First-principles data

With PET-OMat-S (machine-learned potential), we obtain for tetragonal lutetium orthotantalate (LuTaO4) (P-4m2) (remark: without LO-TO splitting) a highest zone-center phonon frequency of 658 cm-1.

With SevenNet-l3i5 (machine-learned potential), we obtain for K2CuAsCl6 (Fm-3m) a longitudinal speed of sound in a polycrystal of 3.785 km/s, a transverse speed of sound in a polycrystal of 1.433 km/s and an elastic Debye temperature of 164.4 K.

With PBE, we obtain for tetragonal Co5Ge2Si3 (P4/mmm) (biaxial ε∥ = -0.5%, (001) plane) a net magnetic moment of 0.3 μB/atom.

With PBEsol, we obtain for orthorhombic AlSc2N3 (Immm) a formation energy of -1.8 eV/atom.